Computed values

[PBEsol] copper (Fm-3m), atomic N_ads on the (111) face, step-bound N* with 1 Cu_edge, 1 Cu_terrace and 2 Cu_foot as bonded neighbors, 1 N* per 7.6 Å of close-packed B step (triangular microfacet), unreconstructed vicinal (332), 11.7 Å terraces (remark: not checked against measurements): relative energy ΔE with respect to the most favorable terrace site = -0.18 eV